First-principles data

Al0.58Mg0.21Ti0.21O1.5 glass / r2SCAN+rVV10 (remark: a learned potential made the glass) / average Born effective charge of Al 2.86 e / average Born effective charge of Mg 2.11 e / average Born effective charge of O -1.98 e / average Born effective charge of Ti 4.12 e
amorphous Si36B35Al29 oxide / r2SCAN+rVV10 (remark: a learned potential made the glass) / average Born effective charge of Al 2.72 e / average Born effective charge of B 2.17 e / average Born effective charge of O -1.61 e / average Born effective charge of Si 3.19 e
Se0.48As0.35In0.17 glass / r2SCAN+rVV10 (remark: a learned potential made the glass) / average Born effective charge of As 0.85 e / average Born effective charge of In 3.25 e / average Born effective charge of Se -1.76 e
Hf0.69Si0.31Ox glass / r2SCAN+rVV10 (remark: a learned potential made the glass) / average Born effective charge of Hf 4.82 e / average Born effective charge of O -2.21 e / average Born effective charge of Si 3.52 e
hafnium lanthanum zirconium oxynitride glass (Hf0.62La0.25Zr0.13O1.12N0.503) / r2SCAN+rVV10 (remark: a learned potential made the glass) / average Born effective charge of Hf 4.72 e / average Born effective charge of La 4.32 e / average Born effective charge of N -3.26 e / average Born effective charge of O -2.67 e / average Born effective charge of Zr 4.80 e
amorphous Sb12In11Te77 / r2SCAN+rVV10 (remark: a learned potential made the glass) / average Born effective charge of In 3.22 e / average Born effective charge of Sb 3.57 e / average Born effective charge of Te -1.01 e
Se0.59Ge0.41 glass / r2SCAN+rVV10 (remark: a learned potential made the glass) / average Born effective charge of Ge 2.30 e / average Born effective charge of Se -1.60 e
Si0.68P0.17Al0.15O2.01 glass / r2SCAN+rVV10 (remark: a learned potential made the glass; the cells have voids) / average Born effective charge of Al 2.69 e / average Born effective charge of O -1.58 e / average Born effective charge of P 3.44 e / average Born effective charge of Si 3.22 e
Si0.56Mg0.32Y0.12O1.62 glass / r2SCAN+rVV10 (remark: a learned potential made the glass) / average Born effective charge of Mg 2.04 e / average Born effective charge of O -1.74 e / average Born effective charge of Si 3.11 e / average Born effective charge of Y 3.55 e
Se0.78Ge0.22 glass / r2SCAN+rVV10 (remark: a learned potential made the glass) / average Born effective charge of Ge 2.33 e / average Born effective charge of Se -0.66 e
silicon zirconium oxynitride glass (Si0.95Zr0.05O0.633N0.911) / r2SCAN+rVV10 (remark: a learned potential made the glass) / average Born effective charge of N -2.30 e / average Born effective charge of O -1.93 e / average Born effective charge of Si 3.25 e / average Born effective charge of Zr 4.53 e
silicon zirconium oxynitride glass (Si0.78Zr0.22O1.106N0.596) / r2SCAN+rVV10 (remark: a learned potential made the glass) / average Born effective charge of N -2.35 e / average Born effective charge of O -1.98 e / average Born effective charge of Si 3.35 e / average Born effective charge of Zr 4.46 e